Simulation summary

With DFT (r2SCAN), we obtain for Ba incorporated on the Zn sublattice in MgZn₇Se₈ (#216) (ordered compound, not a random alloy, Wyckoff site 4b, 4 × Se at d_avg = 2.47 Å) a d_min(Ba–Se), q = +1 of 2.93 Å, a distance of the Ba atom from the lattice site, charge +1 of 0.83 Å, a d_min(Ba–Se), q = 0 of 2.96 Å and a distance of the Ba atom from the lattice site, charge 0 of 0.75 Å.